First-principles data

formula, symmetry, theory, remark, result
Fe2VSe4, #12, r²SCAN+rVV10, has imaginary modes; without LO-TO splitting, highest Γ-point phonon frequency 247 cm^-1
TaNbC2, #123, r²SCAN, -, a-axis resistivity at 300 K 22 micro-ohm cm; resistivity ρ_c at T = 300 K 21 micro-ohm cm
defect chalcopyrite HgAl2Se4, -, r²SCAN, -, average on-site force constant of Hg 68 N/m; average on-site force constant of Al 169 N/m; average on-site force constant of Se 129 N/m
Ba3SrMg4F16, #8, HSE06, -, high-frequency relative permittivity 2.14; refractive index 1.46; birefringence Δn 0.027; sub-bandgap reflectance 0.035; electronic polarizability volume 22.4 Å³ per formula unit